DFT results

## rubidium lithium oxide RbLiO (P6₃/mmc, No. 194), lead incorporated on the lithium sublattice, 1-in-8 replacement
GGA-PBEsol results
calculated largest eigenvalue gap in the neighborhood of the Fermi level: 0.409 eV
calculated occupied-unoccupied gap: 0.151 eV

## Mo₄S₅Se₃ (P3m1, No. 156), bismuth incorporated on the sulfur sublattice (site 5 of 5), 1-in-15 replacement
r2SCANh results
remark: doubtful: the moment doesn't fit the electron count, so bands are partly filled on this k-mesh
calculated largest eigenvalue gap in the neighborhood of the Fermi level: 0.566 eV
calculated occupied-unoccupied gap: 0.000 eV
total magnetic moment per cell: 0.778 μB
maximum local spin moment: 0.122 μB

## inverse spinel magnesium gallium oxide (Imma, No. 74)
GGA-PBEsol results
calculated largest eigenvalue gap in the neighborhood of the Fermi level: 2.636 eV
calculated occupied-unoccupied gap: 2.636 eV

## GeSi₂N₄ (Imma, No. 74), carbon incorporated on the nitrogen sublattice (next to 1 Ge and 3 Si), 1-in-16 replacement
HSE results
calculated largest eigenvalue gap in the neighborhood of the Fermi level: 1.006 eV
calculated occupied-unoccupied gap: 0.810 eV
total magnetic moment per cell: 1 μB
maximum local spin moment: 0.319 μB

## magnesium zirconium oxide Mg₂ZrO₄ (Imma, No. 74)
HSE06@PBE results
calculated largest eigenvalue gap in the neighborhood of the Fermi level: 5.905 eV
calculated occupied-unoccupied gap: 5.905 eV

## GeSi11 (P3m1), Sb substituting for Ge, 1 in 4
optB88-vdW results
calculated largest eigenvalue gap in the neighborhood of the Fermi level: 0.325 eV
calculated occupied-unoccupied gap: 0.000 eV

## indium gallium nitride InGa₂N₃ (P3m1, No. 156)
HSE06@PBE results
calculated largest eigenvalue gap in the neighborhood of the Fermi level: 1.270 eV
calculated occupied-unoccupied gap: 1.270 eV

## Sn₃SiS₈, neutral sulfur vacancy (site 2 of 3) in a sheet, 24-atom host supercell
HSE06@PBE results
remark: doubtful
calculated largest eigenvalue gap in the neighborhood of the Fermi level: 1.173 eV

## Hf₂SnS₃Se₃, tellurium incorporated on the selenium sublattice (site 3 of 3) in a sheet, 1-in-9 replacement
HSE06@PBE results
calculated largest eigenvalue gap in the neighborhood of the Fermi level: 0.966 eV
calculated occupied-unoccupied gap: 0.966 eV

## GeC₃ (P-4m2, No. 115), neutral fluorine in an interstitial position, 32-atom host supercell
GGA-PBE results
calculated largest eigenvalue gap in the neighborhood of the Fermi level: 0.553 eV
calculated occupied-unoccupied gap: 0.016 eV

## indium aluminum nitride InAlN₂ (Pmn2₁, No. 31), oxygen incorporated on the nitrogen sublattice (next to 3 Al and 1 In), 12.5% O doping
GGA-PBEsol results
calculated largest eigenvalue gap in the neighborhood of the Fermi level: 0.464 eV
calculated occupied-unoccupied gap: 0.000 eV
experiment: Al0.5In0.5N (alloy, wurtzite, P63mc): optical gap 2.56 eV (film, sputtered on sapphire, degenerate n-type 10^20-10^21 cm-3, Burstein-Moss shifted)

## Sn₂S₃Se, zirconium incorporated on the tin sublattice (next to 5 S and 1 Se) in a sheet, 1-in-12 replacement
HSE06@PBE results
calculated largest eigenvalue gap in the neighborhood of the Fermi level: 1.502 eV
calculated occupied-unoccupied gap: 1.502 eV

## WMoS₃Se (P3m1, No. 156), neutral sulfur vacancy (site 2 of 3), 24-atom host supercell
HSE06@PBE results
calculated largest eigenvalue gap in the neighborhood of the Fermi level: 0.643 eV
calculated occupied-unoccupied gap: 0.643 eV

## 1T-hafnium(IV) sulfide (P-3m1, No. 164), nitrogen incorporated on the sulfur sublattice, 1-in-18 replacement
r2SCAN+rVV10 results
calculated largest eigenvalue gap in the neighborhood of the Fermi level: 1.449 eV
calculated occupied-unoccupied gap: 0.000 eV
experiment: undoped HfS2 (P-3m1): band gap 1.96 eV

## Zn3S2Se (P3m1)
r²SCAN results
calculated largest eigenvalue gap in the neighborhood of the Fermi level: 2.105 eV
calculated occupied-unoccupied gap: 2.105 eV

## phenacite-type trigermanium tetranitride, indium incorporated on the germanium sublattice, 1-in-12 replacement
HSE results
calculated largest eigenvalue gap in the neighborhood of the Fermi level: 2.227 eV
calculated occupied-unoccupied gap: 0.000 eV
total magnetic moment per cell: 1 μB
maximum local spin moment: 0.239 μB